Calculated properties

Task: estimate the transition-state theory on optB88-vdW//r2SCAN+rVV10 result for the reaction Si-H* + MoOCl4 → Si-Cl* + MoHOCl3 on (0001)-oriented 4H-SiC whose topmost Si atoms each carry one chemisorbed H (0.98 nm² cell, gas at 10 Pa) (remark: r2SCAN+rVV10 missed its lab check on sticking probabilities; an electron probably moves on adsorption; on the hexagonally stacked one of this polytype's two terraces; with estimated vibrations).
Answer: Arrhenius activation energy of the reaction from the adsorbed state at 250 °C 1.80 eV and log10[k(250 °C)/s⁻¹] for the adsorbed precursor state reacting -5.3

Task: estimate the transition-state theory on ωB97M-V//r2SCAN+rVV10 result for the reaction GeH4(g) + Cl* → H* + GeH3Cl(g) (exchange with a surface group; the two bonds swap partners) at a surface Ge atom next to Si on (2×1) phase of Cl-covered Si(001) (2.36 nm² cell) (remark: not checked against measurements).
Answer: log10(rate/s⁻¹) per free site from the gas at 1 Torr, 400 °C -7.1, log10(rate/s⁻¹) per free site from the gas at 1 Torr, 600 °C -4.8, log10(rate/s⁻¹) per free site from the gas at 1 Torr, 800 °C -3.3 and log10(rate/s⁻¹) per free site from the gas at 1 Torr, 1000 °C -2.2

Task: estimate the LAK on r2SCAN geometries result for an In atom (bonded to 6 O; to 5 O without the defect; 2.53 Å from the defect) at interstitial H (charge -1; as a hydroxyl; nearest metals Ga at 2.3 Å, In at 2.5 Å, In at 2.5 Å, In at 2.8 Å and Ga at 2.9 Å) in amorphous In-Ga-Zn-O (In:Ga:Zn = 3:1:1) (remark: such values missed their lab check, which had only other elements; a learned potential made the glass; it may ionize in a larger cell; metals trap two of the electrons, and in HSE06 such forms are almost never as stable as charge +1; includes a lasting rearrangement of the glass).
Answer: C_Q(¹¹⁵In) 104 MHz

Task: estimate the LAK on r2SCAN geometries result for an In atom (bonded to 5 O; 3.72 Å from the defect) at an O vacancy holding one H (charge +1; as H on metal; the missing O was bonded to 4 In; nearest metals In at 2.1 Å, In at 2.2 Å, In at 2.3 Å, In at 3.0 Å and Ga at 3.3 Å) in amorphous indium gallium oxide with an atomic In:Ga ratio of 3:1 (remark: such values missed their lab check, which had only other elements; a learned potential made the glass).
Answer: C_Q(¹¹⁵In) -226 MHz

Q: What does r2SCAN + Boltzmann transport give for Mo/Si-terminated A15 Mo3Si(100) with 15.7 O atoms per nm², deposited at random and annealed (mean of 2 samples, 95 Å² surface cell) (remark: this method missed its lab check on pure metals)?
A: The non-specularity 1 − p of electron scattering (0 if specular) is 0.765, the Δρ·d per surface, thick-film limit, averaged over current directions is 15.27 μΩ cm nm, the size-effect resistivity increase × thickness for one surface (thick film, J ∥ lower-ρ axis of an orthogonal in-plane pair) is 14.93 μΩ cm nm and the single-surface Δρ × thickness of a thick film, current along the less conductive of two orthogonal surface axes is 15.62 μΩ cm nm.

Q: What does scalar-relativistic Hartree-Fock give for an isolated neutral Mg–Rb atom pair (lowest electronic state found, head-on collision, by centre-of-mass energy) (remark: not checked against measurements)?
A: The apsis of the collision at 1000 eV is 0.4893 Å and the apsis of the collision at 3000 eV is 0.3184 Å.

Q: What does ωB97M-V/SMD//B3LYP-D4 give for the aqueous cleavage of the Si-O bond of Si(OH)2F-OSi(OH)3 (a cluster model of SiO2) by water (helped by H2SO4) (3 further explicit waters, etchant at 1 mol/L, its parts already together, associative path) (remark: this method missed its lab check)?
A: The Δ‡G at 25 °C (greatest increase from the reactants or any preceding local minimum) is 63.2 kJ/mol and the log10(k_Eyring/s⁻¹) per bond at 25 °C with 1 mol/L pre-associated etchant is 1.7.

Q: What does ωB97M-V/C-PCM//B3LYP-D4 give for HF-induced Si–C bond scission in SiF3–CH3 (low-k OSG cluster model) in water (4 further explicit waters, etchant at 1 mol/L, associative path) (remark: this method missed its lab check)?
A: The free energy of the pre-reaction complex with respect to the isolated reactants at 25 °C is 39.1 kJ/mol, the activation free energy ΔG‡ from the isolated reactants to TS1 at 25 °C (H transfer with formation of the Si-F bond) is 50.4 kJ/mol, the G_rel of the intermediate (adduct, 25 °C, separated reactants as reference) is 35.1 kJ/mol, the Gibbs energy of the second transition state relative to the separated reactants (Si-O forms, Si-C breaks and 2 H transfers, 25 °C) is 150.5 kJ/mol and the ΔGPC relative to isolated reactants (T = 25 °C) is -68.7 kJ/mol.

Task: estimate the transition-state theory on HSE06-D3(BJ)//r2SCAN+rVV10 result for the reaction O-[C3H9Si]* + AlMe3 → O-AlMe2* + [C3H9Si]Me (AlMe3 = trimethylaluminium) at a full inhibitor layer of (dimethylamino)trimethylsilane (bound by SiMe3(NMe2) + H* → SiC3H9* + C2H7N; 2.7 per nm²), less one molecule per cell, on amorphous Al2O3 with 7.2 OH per nm² (1.11 nm² cell, gas at 10 Pa) (remark: not checked against measurements; from a constrained structure, not a true saddle; one patch of a glass that a learned potential made; the slab has a lower form; with estimated vibrations).
Answer: log10 of the site-normalised net rate (s⁻¹) at 150 °C, parallel reactions not considered -11.9, log10 of the site-normalised net rate (s⁻¹) at 250 °C, parallel reactions not considered -7.1 and log10 of the site-normalised net rate (s⁻¹) at 350 °C, parallel reactions not considered -4.2

Task: estimate the r2SCAN+rVV10 result for the short-circuited TaN(111)/wz-Ga0.67Sc0.33N(0001)/TaN(111) heterostructure with each electrode terminated by its N plane (8 cation planes thick, ordered alloy with zigzag chains of the rarer cation, rock-salt TaN strained to fit the film, abrupt single-domain model, planes counted from the interface that the polarization points away from) (remark: not checked against measurements; the electrode is strained by up to 6.5%; an electrode reconstructed).
Answer: local cation–anion polar displacement normal to the interface at cation plane 1 0.51 Å, local cation–anion polar displacement normal to the interface at cation plane 2 0.56 Å, local cation–anion polar displacement normal to the interface at cation plane 3 0.58 Å, local cation–anion polar displacement normal to the interface at cation plane 4 0.58 Å, local cation–anion polar displacement normal to the interface at cation plane 5 0.58 Å and local cation–anion polar displacement normal to the interface at cation plane 6 0.58 Å

Q: What does optB86b-vdW on r2SCAN geometries give for Ni on N's site in Nb2N in P-31m (the lowest of the inequivalent sites) (remark: not checked against measurements)?
A: The heat of solution of nickel (references: bulk Ni, N2) is 5.46 eV.

Q: What does RPBE + defect scattering theory give for Ge on Mo's site in Mo in Im-3m?
A: The specific residual resistivity (dilute limit) is 6.37 μΩ cm per at.%.